HSE06 run on PaP2 (P4/nmm), W substituting for Pa, 1 in 8 (remark: doubtful: it includes the strain energy of another functional's geometry) finished: substitution energy = 4.3 eV
HISS run on Ba₂La₄As₃N₂ (I4/mmm) finished: calculated band gap = 0.0 eV
r2SCAN run on PdNi₇GeSi₇ (Pm) finished: lattice constant a = 5.687 Å, lattice constant b = 3.347 Å, lattice constant c = 10.47 Å
PBEsol run on CuNiIrS4 (Imma), Al substituting for Ir, 1 in 4 finished: substitution energy = -1.7 eV
optPBE-vdW run on TiRu6Al5 (Cmmm), (010) surface, 6.3 Å film finished: work function = 4.8 eV
r²SCAN+D3(BJ) run on Hf₂SnS₂Se₄ (Cm) finished: volume = 24 Å³ per atom
r2SCAN run on MgLaRu (P31m), Ni-on-Ru substitution (next to 3 La and 6 Mg), sublattice concentration 1/9 finished: lattice constant a = 7.343 Å, lattice constant c = 4.241 Å, mean distance from the doped site to its 9 nearest neighbours = 2.852 Å, change in volume per atom = 0.018 %
HSE12 run on ScSiSe₃ (R3̄), isolated sheet, number of layers: 1 finished: electron effective mass = 0.47 electron masses
vdW-DF-cx run on Ga₂AlN₂As (Imm2) finished: calculated band gap = 0.0 eV
optB88-vdW run on MoSSe (R3m), isolated sheet, 2 monolayers finished: electron effective mass = 0.53 electron masses
PBEsol run on ordered BaMg₂In₁.₅Ga₀.₅ (C222), Sn-on-In substitution (4-fold site), sublattice concentration 1/9 finished: lattice constant a = 6.804 Å, lattice constant b = 6.771 Å, lattice constant c = 12.21 Å, mean distance from the doped site to its 4 nearest neighbours = 2.862 Å, change in volume per atom = -0.187 %
HSE06 run on In₂GaP₂Sb (010) surface (Imm2), 18.8 Å thick layer finished: mean distance to the nearest neighbour = 2.477 Å, distance between the film's outermost nuclei = 17.01 Å, shortest distance between two atoms = 2.371 Å
HSE06 run on ordered In₀.₂Ga₀.₈P₀.₄As₀.₆ (100) surface (I4̄m2), 4.0 Å thick layer finished: ionization energy = 5.7 eV
r2SCAN run on Ba₂SiO₄ (010) surface (P2₁/m), 5.7 Å thick layer finished: ionization energy = 4.5 eV
BLYP run on perovskite Ti₃AlC, Ta-on-Ti substitution, sublattice concentration 1/24 (remark: doubtful: it includes the strain energy of another functional's geometry) finished: substitution energy = 0.7 eV
MACE-MPA-0+D3(BJ) (machine-learned potential) run on Cs₂RbAlCl₆ (Fm3̄m), neutral Cl self-interstitial, pure-element reservoirs, 30-atom supercell finished: formation energy = 0.3 eV
WC run on HfSiC₂ (P4̄m2), neutral Li interstitial, 32 atoms/cell finished: calculated gap between filled and empty levels = 0.000 eV
PBEsol run on Cr₂GaC MAX phase (P6₃/mmc), Y-on-Cr substitution, sublattice concentration 1/16 (remark: doubtful) finished: density of states within about 0.4 eV of the Fermi level = 0.822 states/eV per atom, spin polarisation near the Fermi level = 10.39 %, net spin moment of the cell = 4.914 μB, largest spin moment on one atom = 0.753 μB
SevenNet-0 (machine-learned potential) run on La₂Zn₂AsSbO₂ (P4mm) finished: elastic constant C44 = 20.03 GPa, Poisson's ratio (Hill average) = 0.319
r2SCAN run on Zr2V3Pt (P63/mmc), (10-10) surface, 13.2 Å film finished: density of states within about 0.2 eV of the Fermi level = 1.102 states/eV per atom
HSE06 run on ScTi3 (Pmmn), (001) surface, 15.7 Å film finished: calculated band gap = 0.0 eV
HSE06 run on PdNi₂Si₄ (101̄1) surface (R3̄m), 12.6 Å thick layer finished: work function = 4.8 eV
PBEsol run on CoCu (P4/nmm) finished: lowest optical phonon at the zone centre (negative if imaginary) = 146.8 cm⁻¹
PET-OMat-S (machine-learned potential) run on ZrTiSn (100) surface (I4/mmm), 7.9 Å thick layer finished: surface energy = 1.7 J/m²